monoclinic ZrO₂ [P2₁/c, no. 14], La substituting for Zr, charge +1, spin 1, about C1 symmetry, nucleus: Zr with 7 O at 2.01 to 2.35 Å, 2.13 Å from the atom with the most spin by DD-PBE0 on HSE06 geometries (remark: a lower, rearranged state exists; the isotropic part is numerically unsure by about 3 MHz; the isotropic part lacks core polarization) => ⁹¹Zr Fermi contact term A_iso 6.77 MHz
monoclinic ordered Hf₀.₅Zr₀.₅O₂ [Pc, no. 7], Al-vacancy pair (Al_Zr–v_O), polar orthorhombic phase, Hf and Zr in alternate (001) planes, charge +2, spin 1/2, on the O site with 2 Hf and 2 Zr at a mean 2.19 Å, about C1 symmetry, nucleus: Zr with 7 O at 2.04 to 2.29 Å, 3.69 Å from the atom with the most spin by HSE06 (remark: the isotropic part is numerically unsure by about 3 MHz; the isotropic part lacks core polarization) => ⁹¹Zr Fermi contact term A_iso 3.12 MHz